DFT results

With r2SCAN-L, we obtain for Cu1 La1 Ni1 Y1(110) surface [No. 38] (8.5 Å film) (remark: doubtful: it includes the strain energy of another functional's geometry) an E_surf of 0.96 J/m^2.
With DFT-PBEsol, we obtain for Ti4TaRu [C2/m] an elastic Debye temperature θ_D of 368.1 K.
Calculations on S3 Si1 Sn1 [No. 161] with r2SCAN+rVV10 (remark: doubtful) yield a formation enthalpy of -0.50 eV/atom.
Calculations on a B(Pt) center in Pt1 S1 [No. 131] (1 in 16) with HISS yield a calculated maximum gap around the Fermi energy of 0.828 eV, a calculated energy gap between occupied and unoccupied states of 0.828 eV, a total spin moment m_s of the cell of 1 Bohr magnetons and a maximum atom-resolved spin moment of 0.438 Bohr magnetons. Experiment gives undoped Pt1 S1 (P42/mmc) an optical gap of 0.8 eV (300 K, direct).
With DFT-r2SCAN, we obtain for Ge4 Ta3 Zr2(100) surface [No. 14] (13.0 Å film) an E_surf of 1.69 J/m^2.
Calculations on an Ag(Al) center (site 2 of 2) in Al2 Ca1 O4 [No. 11] (1 in 8) with DFT-HSE06 yield an a of 5.564 Å, a lattice parameter b of 3.976 Å, a c-axis lattice parameter of 6.985 Å, an avg. dopant–NN distance (6 neighbors) of 2.073 Å and a ΔV/V (per-atom volumes) of 5.043 %.
Calculations on a V(F)⁰ center (11-fold site) in Ca1 F2 [No. 189] (54-atom cell) with DFT-PBEsol yield a total spin moment m_s of the cell of 1 Bohr magnetons and a maximum atom-resolved spin moment of 0.033 Bohr magnetons.
Calculations on the (101) surface of Ca3Ag2Zn [P4/mmm] (10.3 Å film) with DFT-r2SCAN yield a density of electronic states g(E) within roughly 0.2 eV on either side of the Fermi level of 0.668 states/eV per atom.
Calculations on Fe substituting for Mo (site 2 of 3) in WMo3S2Se6 [Pmm2] (1 in 6) with r2SCAN+rVV10 yield a total spin moment m_s of the cell of 2 Bohr magnetons and a maximum atom-resolved spin moment of 2.600 Bohr magnetons.
Calculations on In2GaAl2B3P8 [P222] with DFT (LDA) (remark: doubtful: it includes the strain energy of another functional's geometry) yield an alloy formation enthalpy from the P222 parent compounds Ga3Al2B3P8 and In3Al2B3P8 of 8.628 meV atom⁻¹.
With DFT-r2SCAN, we obtain for the (010) surface of Y6BiSe5 [C2/m] (6.1 Å film) an E_surf of 0.95 J/m^2.
With DFT-HSE06, we obtain for Cl4 Mg1 Tl2(110) surface [No. 12] (10.8 Å film) a calculated band-gap energy of 4.59 eV.
With DFT-r2SCAN, we obtain for a V(Au)⁰ center in Ag1 Au2 Cs1 Se2 [No. 12] (36-atom cell) a mean outward relaxation of the nearest neighbours around the defect of 0.068 Å and a greatest distance moved by any host atom of 0.192 Å.
Calculations on Mn1 W4(100) surface [No. 87] (6.9 Å film) with DFT-HSE06 yield a density of electronic states g(E) within roughly 0.2 eV on either side of the Fermi level of 0.568 states/eV per atom, a spin polarisation of the electronic states near the Fermi level of -2.73 % and a maximum atom-resolved spin moment of 4.108 Bohr magnetons.
With rVV10, we obtain for Se3 Sn2 Te1 [No. 6] (remark: doubtful: it relaxed to a cell whose proportions differ from the given one's by over 8%) a formation enthalpy of -0.23 eV/atom.
Calculations on Ag1 Cu2 Ni1(11-20) surface [No. 160] (5.3 Å film) with DFT-HSE06 yield a calculated band-gap energy of 0.00 eV.
Calculations on Ba1 Sc1 Zn2(110) surface [No. 123] (7.5 Å film) with DFT-PBEsol yield a density of electronic states g(E) within roughly 0.2 eV on either side of the Fermi level of 1.038 states/eV per atom.
With DFT-HSE06, we obtain for Cu1 Ga2 Sc1(001) surface [No. 63] (9.5 Å film) a calculated band-gap energy of 0.00 eV.
With DFT-PBEsol, we obtain for a V(C)⁰ center in As1 C2 Sn1 Ta4 [No. 187] (32-atom cell, from the pure elements) a defect formation energy of 1.81 eV.
With DFT-HSE06, we obtain for Cd1 S1 Se4 Zn4 [No. 119] a calculated smallest direct gap of 2.151 eV.
Calculations on a Se(O) center in pyrite IrO2 (1 in 16) with TM (remark: doubtful: it includes the strain energy of another functional's geometry) yield a substitution energy of 3.24 eV.
With BEEF-vdW, we obtain for S6 Sn5(010) surface [No. 12] (11.2 Å film) an E_surf of 0.43 J/m^2.
With DFT-PBEsol, we obtain for a Sc(Nb) center (site 4 of 4) in Nb15 Rh1 [No. 221] (1 in 30) a substitution energy of 0.60 eV.
With DFT-PBEsol, we obtain for a Fe(Ni) center in Ni3 Si1 [No. 194] (1 in 18) a density of electronic states g(E) within roughly 0.4 eV on either side of the Fermi level of 0.807 states/eV per atom, a spin polarisation of the electronic states near the Fermi level of -12.57 %, a total spin moment m_s of the cell of 2.617 Bohr magnetons and a maximum atom-resolved spin moment of 1.950 Bohr magnetons.